First-principles data

GaN, O<sub>N</sub>-F<sub>i</sub>, charge 0, atom: Ga with 1 F at 1.89 Å and 3 N at 1.91 to 1.93 Å, 1.9 Å from the defect by DFT-r2SCAN → Bader charge of Ga (ground state) 1.68 e, change in the Bader charge of Ga (from the perfect crystal) 0.07 e